DFT results

Calculations on Ag3BiO3 (space group I41) with DFT-r2SCAN yield a shear modulus of 18 GPa and an E of 50 GPa. Calculations on Ru₃TiSi₂ (space group P4/mmm) with DFT-r2SCAN yield a shear modulus of 116 GPa and an E of 304 GPa.